Simulation summary

When VPt7 (I4/mmm) is calculated with PET-OMat-S (machine-learned potential), the formation enthalpy is -0.27 eV/atom.